Simulation summary

r2SCAN meta-GGA gives Mn4CaSr7Ge8O4S24 (space group Cm, monoclinic) a theoretical density of 3.38 g/cc, an energy relative to competing phases of 1 meV/atom and a cohesive energy of the solid of 4.39 eV/atom.

r2SCAN meta-GGA predicts that the (100) surface of MgGeTeO6 (space group P42nm) has a surface formation energy of 1.27 J m-2.

r2SCAN meta-GGA predicts that ScAuO2 (space group P6_3/mmc, hexagonal) has a mean atomic volume of 13.9 Å³/atom.

the study of doping limits (r2SCAN, against HSE06's band edges) gives InNbO3 (space group R3m) a p-type Fermi level limit above Ev of -0.04 eV and an EC − EF at the n-type doping limit of 1.25 eV.

r2SCAN meta-GGA predicts that TiPb3O6 (space group Cmc2_1, orthorhombic) has a theoretical density of 8.21 g/cc, an energy relative to competing phases of 105 meV/atom and a cohesive energy of the solid of 4.74 eV/atom.

r2SCAN+rVV10 gives CdMgSe2 (space group P-4m2, tetragonal) a minimum eigenvalue of the hole effective-mass tensor of 0.93 m_e, a hole effective mass in the heaviest direction of 1.14 m_e, a splitting between the spin-up and spin-down valence band maxima of 0.00 eV and a vertical energy spacing from the valence band edge to the next band below of 0.00 eV.

r2SCAN meta-GGA gives LaMg2ZnP3 (space group P63/mmc) a theoretical density of 3.61 g/cc, an energy relative to competing phases of -4 meV/atom and a cohesive energy of the solid of 3.71 eV/atom.

r2SCAN meta-GGA gives AlMn3 (112) (space group I4/mmm, tetragonal) an adsorption energy of intact N2 (r²SCAN) of -0.43 eV.

r2SCAN meta-GGA gives V6CoGa (space group Pm-3) a calculated band gap of 0.00 eV.

r2SCAN+U predicts that Cr3Sr5O12F (space group P6_3, hexagonal) has a formation energy of -2.80 eV/atom.

r2SCAN meta-GGA predicts that NbAgO3 (space group C2/m, monoclinic) has a formation energy of -2.06 eV/atom.

the study of a defect (r2SCAN, against HSE06's band edges) predicts that interstitial Be in c-Zr3N4 (space group I-43d) has a ΔEf of the defect at midgap under optimal growth conditions for its formation of 2.99 eV and a ΔEf of the interstitial (EF at mid-gap, μ of the pure element) of 0.95 eV.

r2SCAN+rVV10 gives In2Li2GeSe6 (010) (space group Cc, monoclinic) a surface formation energy of 0.47 J m-2.

r2SCAN+U predicts that Li12BiFe4O32H4P7 (space group P1, triclinic) has a mean atomic volume of 10.1 Å³/atom.

the study of a defect (r2SCAN, against HSE06's band edges, with one trapped carrier's self-interaction removed) gives sodium replacing tin in SnAl4O7 (space group Pmn2_1, orthorhombic) a ΔEf of the defect at midgap under optimal growth conditions for its formation of 0.51 eV.

HSE06 hybrid DFT gives MoSmO4Cl (space group C2/m, monoclinic) (remark: 4f levels left out) a calculated direct band gap of 4.28 eV and a calculated Eg (with SOC) of 3.89 eV.

r2SCAN meta-GGA predicts that a neutral O vacancy in BaSi2O5 (space group Pnma) (O-rich) has an E_f of 5.56 eV.

r2SCAN+U+rVV10, without spin-orbit coupling, averaged at 300 K, over all directions predicts that MnGdO3 (space group Pnma, orthorhombic) has a direction-averaged hole mass of 2.59 m_e.

r2SCAN+rVV10 predicts that In2Zn3Te6 (space group C2, monoclinic) has a theoretical density of 5.71 g/cc, an energy relative to competing phases of 14 meV/atom and a cohesive energy of the solid of 2.79 eV/atom.

r2SCAN+U predicts that V2ZrRb2O8 (space group P-3, trigonal) has a formation energy of -2.74 eV/atom.

r2SCAN meta-GGA predicts that Ti3HfN4 (100) (space group Pm-3m, cubic) has a surface formation energy of 1.51 J m-2.

r2SCAN meta-GGA gives Mg3Mo2O9 (space group P21/m) an EST(h⁺) of 0.99 eV, a STH level depth of 2.17 eV and an O-site self-trapped hole (STH) level above the valence band edge of 2.17 eV.

r2SCAN+rVV10 gives HfTl2Se3 (20-1) (space group P2_1/m, monoclinic) a surface formation energy of 0.29 J m-2.

r2SCAN meta-GGA gives an isolated Y solute atom in ZrHf4C5 (space group I4/m, tetragonal) a solution enthalpy ΔH_sol of yttrium of -0.06 eV, a ΔH_sol(Y) at saturation of 0.86 eV and a V(cell with one Y solute) − V(pristine cell) of 6.1 Å³.